Calculated properties

Boltzmann equation in PET-MAD, on a structure that the potential relaxed and DFT didn't predicts that monoclinic tantalum(V) oxide (No. 12) (temperature: 300) has a fractional contribution of the wave-like channel to κ_ph at T = 300 K from the BTE using a machine-learning potential (MLP) of 6 %, a relative weight of the four-phonon channel in the scattering of phonons that carry heat, from MLIP-based Boltzmann transport at 300 K of 11 % and a Λ_50 at 300 K (phonon BTE, MLIP) of 15.0 nm.
Boltzmann equation in PET-MAD, on a structure that the potential relaxed and DFT didn't predicts that rhombohedral Mg2TiSnO6 (No. 146) (temperature: 300) has a fractional contribution of the wave-like channel to κ_ph at T = 300 K from the BTE using a machine-learning potential (MLP) of 4 %, a relative weight of the four-phonon channel in the scattering of phonons that carry heat, from MLIP-based Boltzmann transport at 300 K of 3 % and a Λ_50 at 300 K (phonon BTE, MLIP) of 54.6 nm.
Boltzmann equation in PET-MAD, on a structure that the potential relaxed and DFT didn't predicts that rhombohedral aluminium orthoborate (No. 167) (temperature: 300) has a fractional contribution of the wave-like channel to κ_ph at T = 300 K from the BTE using a machine-learning potential (MLP) of 1 %, a relative weight of the four-phonon channel in the scattering of phonons that carry heat, from MLIP-based Boltzmann transport at 300 K of 4 %, a Λ_50 at 300 K (phonon BTE, MLIP) of 36.7 nm, a phonon thermal conductivity along a at 300 K from the BTE with MLIP force constants of 41.02 W/m·K, a MLIP-based phonon thermal conductivity in the b direction at 300 K from Boltzmann transport theory of 41.02 W/m·K and a lattice thermal conductivity along the c axis at 300 K (BTE, MLIP) of 39.73 W/m·K.
Boltzmann equation in PET-OMAD, on a structure that the potential relaxed and DFT didn't predicts that CaCo2O4 (P2/m) (temperature: 300) has a fractional contribution of the wave-like channel to κ_ph at T = 300 K from the BTE using a machine-learning potential (MLP) of 1 %, a relative weight of the four-phonon channel in the scattering of phonons that carry heat, from MLIP-based Boltzmann transport at 300 K of 4 % and a Λ_50 at 300 K (phonon BTE, MLIP) of 23.7 nm.
Boltzmann equation in PET-MAD, on a structure that the potential relaxed and DFT didn't predicts that tetragonal dilithium chromate (No. 82) (temperature: 300) has a fractional contribution of the wave-like channel to κ_ph at T = 300 K from the BTE using a machine-learning potential (MLP) of 6 %, a relative weight of the four-phonon channel in the scattering of phonons that carry heat, from MLIP-based Boltzmann transport at 300 K of 16 % and a Λ_50 at 300 K (phonon BTE, MLIP) of 17.3 nm.
Boltzmann equation in PET-MAD, on a structure that the potential relaxed and DFT didn't gives tetragonal CuBe2BS4 (No. 121) (temperature: 300) a fractional contribution of the wave-like channel to κ_ph at T = 300 K from the BTE using a machine-learning potential (MLP) of 3 %, a relative weight of the four-phonon channel in the scattering of phonons that carry heat, from MLIP-based Boltzmann transport at 300 K of 6 % and a Λ_50 at 300 K (phonon BTE, MLIP) of 175.5 nm.
Boltzmann equation in PET-MAD, on a structure that the potential relaxed and DFT didn't predicts that tetragonal Ag2Pt2O3 (No. 141) (temperature: 300) has a fractional contribution of the wave-like channel to κ_ph at T = 300 K from the BTE using a machine-learning potential (MLP) of 5 %, a relative weight of the four-phonon channel in the scattering of phonons that carry heat, from MLIP-based Boltzmann transport at 300 K of 18 % and a Λ_50 at 300 K (phonon BTE, MLIP) of 17.6 nm.
Boltzmann equation in PET-OMat, on a structure that the potential relaxed and DFT didn't gives LiTm2PS2 (R3m) (temperature: 300) a fractional contribution of the wave-like channel to κ_ph at T = 300 K from the BTE using a machine-learning potential (MLP) of 3 %, a relative weight of the four-phonon channel in the scattering of phonons that carry heat, from MLIP-based Boltzmann transport at 300 K of 8 % and a Λ_50 at 300 K (phonon BTE, MLIP) of 31.6 nm.
Boltzmann equation in PET-MAD, on a structure that the potential relaxed and DFT didn't predicts that orthorhombic PtSnSe (No. 29) (temperature: 300) has a fractional contribution of the wave-like channel to κ_ph at T = 300 K from the BTE using a machine-learning potential (MLP) of 1 %, a relative weight of the four-phonon channel in the scattering of phonons that carry heat, from MLIP-based Boltzmann transport at 300 K of 3 % and a Λ_50 at 300 K (phonon BTE, MLIP) of 118.0 nm.
Boltzmann equation in PET-OMat, on a structure that the potential relaxed and DFT didn't predicts that monoclinic Ho3SbO3 (No. 12) (temperature: 300) has a fractional contribution of the wave-like channel to κ_ph at T = 300 K from the BTE using a machine-learning potential (MLP) of 15 %, a relative weight of the four-phonon channel in the scattering of phonons that carry heat, from MLIP-based Boltzmann transport at 300 K of 18 %, a Λ_50 at 300 K (phonon BTE, MLIP) of 13.8 nm, a phonon thermal conductivity along a at 300 K from the BTE with MLIP force constants of 1.31 W/m·K, a MLIP-based phonon thermal conductivity in the b direction at 300 K from Boltzmann transport theory of 2.29 W/m·K and a lattice thermal conductivity along the c axis at 300 K (BTE, MLIP) of 1.27 W/m·K.
Boltzmann equation in PET-MAD, on a structure that the potential relaxed and DFT didn't predicts that tetragonal La4O4TeSe (No. 123) (temperature: 300) has a fractional contribution of the wave-like channel to κ_ph at T = 300 K from the BTE using a machine-learning potential (MLP) of 2 %, a relative weight of the four-phonon channel in the scattering of phonons that carry heat, from MLIP-based Boltzmann transport at 300 K of 12 % and a Λ_50 at 300 K (phonon BTE, MLIP) of 25.1 nm.
Boltzmann equation in PET-MAD, on a structure that the potential relaxed and DFT didn't predicts that orthorhombic KNa2AgO2 (No. 58) (temperature: 300) has a fractional contribution of the wave-like channel to κ_ph at T = 300 K from the BTE using a machine-learning potential (MLP) of 10 %, a relative weight of the four-phonon channel in the scattering of phonons that carry heat, from MLIP-based Boltzmann transport at 300 K of 12 % and a Λ_50 at 300 K (phonon BTE, MLIP) of 11.5 nm.
Boltzmann equation in PET-OMat, on a structure that the potential relaxed and DFT didn't predicts that rhombohedral ThUO2N2 (No. 166) (temperature: 300) has a fractional contribution of the wave-like channel to κ_ph at T = 300 K from the BTE using a machine-learning potential (MLP) of 11 %, a relative weight of the four-phonon channel in the scattering of phonons that carry heat, from MLIP-based Boltzmann transport at 300 K of 12 % and a Λ_50 at 300 K (phonon BTE, MLIP) of 10.4 nm.
Boltzmann equation in PET-OMat, on a structure that the potential relaxed and DFT didn't predicts that cubic HfNiGe (No. 216) (temperature: 300) has a fractional contribution of the wave-like channel to κ_ph at T = 300 K from the BTE using a machine-learning potential (MLP) of 0.0 %, a relative weight of the four-phonon channel in the scattering of phonons that carry heat, from MLIP-based Boltzmann transport at 300 K of 3 % and a Λ_50 at 300 K (phonon BTE, MLIP) of 120.9 nm.
Boltzmann equation in PET-OMat, on a structure that the potential relaxed and DFT didn't gives tetragonal Na4UO5 (No. 87) (temperature: 300) a fractional contribution of the wave-like channel to κ_ph at T = 300 K from the BTE using a machine-learning potential (MLP) of 7 %, a relative weight of the four-phonon channel in the scattering of phonons that carry heat, from MLIP-based Boltzmann transport at 300 K of 11 % and a Λ_50 at 300 K (phonon BTE, MLIP) of 40.2 nm.
Boltzmann equation in PET-MAD, on a structure that the potential relaxed and DFT didn't predicts that PbBeF4 (I41/a) (temperature: 300) has a fractional contribution of the wave-like channel to κ_ph at T = 300 K from the BTE using a machine-learning potential (MLP) of 32 %, a relative weight of the four-phonon channel in the scattering of phonons that carry heat, from MLIP-based Boltzmann transport at 300 K of 15 % and a Λ_50 at 300 K (phonon BTE, MLIP) of 2.6 nm.
Boltzmann equation in PET-MAD, on a structure that the potential relaxed and DFT didn't predicts that rhombohedral K4BeSb2 (No. 166) (temperature: 300) has a fractional contribution of the wave-like channel to κ_ph at T = 300 K from the BTE using a machine-learning potential (MLP) of 10 %, a relative weight of the four-phonon channel in the scattering of phonons that carry heat, from MLIP-based Boltzmann transport at 300 K of 14 % and a Λ_50 at 300 K (phonon BTE, MLIP) of 18.7 nm.
Boltzmann equation in PET-OMAD, on a structure that the potential relaxed and DFT didn't gives orthorhombic Rb2PdAs2 (No. 63) (temperature: 300) a fractional contribution of the wave-like channel to κ_ph at T = 300 K from the BTE using a machine-learning potential (MLP) of 17 %, a relative weight of the four-phonon channel in the scattering of phonons that carry heat, from MLIP-based Boltzmann transport at 300 K of 20 % and a Λ_50 at 300 K (phonon BTE, MLIP) of 7.2 nm.
Boltzmann equation in PET-MAD, on a structure that the potential relaxed and DFT didn't gives cubic CaRh2O4 (No. 227) (temperature: 300) a fractional contribution of the wave-like channel to κ_ph at T = 300 K from the BTE using a machine-learning potential (MLP) of 5 %, a relative weight of the four-phonon channel in the scattering of phonons that carry heat, from MLIP-based Boltzmann transport at 300 K of 2 % and a Λ_50 at 300 K (phonon BTE, MLIP) of 62.4 nm.
Boltzmann equation in PET-MAD, on a structure that the potential relaxed and DFT didn't gives orthorhombic AgLaTe2 (No. 19) (temperature: 300) a fractional contribution of the wave-like channel to κ_ph at T = 300 K from the BTE using a machine-learning potential (MLP) of 22 %, a relative weight of the four-phonon channel in the scattering of phonons that carry heat, from MLIP-based Boltzmann transport at 300 K of 10 % and a Λ_50 at 300 K (phonon BTE, MLIP) of 22.5 nm.
Boltzmann equation in PET-OMat, on a structure that the potential relaxed and DFT didn't gives hexagonal Sr3Co(CN)3 (No. 176) (temperature: 300) a fractional contribution of the wave-like channel to κ_ph at T = 300 K from the BTE using a machine-learning potential (MLP) of 20 %, a relative weight of the four-phonon channel in the scattering of phonons that carry heat, from MLIP-based Boltzmann transport at 300 K of 29 % and a Λ_50 at 300 K (phonon BTE, MLIP) of 13.8 nm.
Boltzmann equation in PET-MAD, on a structure that the potential relaxed and DFT didn't gives La2Th2O4Te3 (I4/mmm) (temperature: 300) a fractional contribution of the wave-like channel to κ_ph at T = 300 K from the BTE using a machine-learning potential (MLP) of 2 %, a relative weight of the four-phonon channel in the scattering of phonons that carry heat, from MLIP-based Boltzmann transport at 300 K of 6 % and a Λ_50 at 300 K (phonon BTE, MLIP) of 28.0 nm.
Boltzmann equation in PET-MAD, on a structure that the potential relaxed and DFT didn't gives CsZnSb2 (P21/c) (temperature: 300) a fractional contribution of the wave-like channel to κ_ph at T = 300 K from the BTE using a machine-learning potential (MLP) of 25 %, a relative weight of the four-phonon channel in the scattering of phonons that carry heat, from MLIP-based Boltzmann transport at 300 K of 18 % and a Λ_50 at 300 K (phonon BTE, MLIP) of 7.6 nm.
Boltzmann equation in PET-MAD, on a structure that the potential relaxed and DFT didn't predicts that Rb2Na3TaO5 (C2/c) (temperature: 300) has a fractional contribution of the wave-like channel to κ_ph at T = 300 K from the BTE using a machine-learning potential (MLP) of 22 %, a relative weight of the four-phonon channel in the scattering of phonons that carry heat, from MLIP-based Boltzmann transport at 300 K of 11 % and a Λ_50 at 300 K (phonon BTE, MLIP) of 7.6 nm.